Calculated properties

Crystal & Symmetry & Case & Theory & Remark & Principal HFCC A(⁷³Ge), smallest in magnitude [MHz] & ⁷³Ge hyperfine principal value A$_2$ (ordered by magnitude) [MHz] & Largest-magnitude principal value of the ⁷³Ge hyperfine tensor [MHz] \\
\hline
zinc-blende SiGe & F-43m & C on Si's site next to a vacancy of Si, an ordered alloy, charge +1, spin 1/2, about Cs symmetry, nucleus: Ge with 3 Si at 2.40 to 2.43 Å, 4.16 Å from the atom with the most spin & HSE06 hybrid DFT & sensitive to the k-mesh; the isotropic part lacks core polarization & -63.1 & -64.0 & -91.8 \\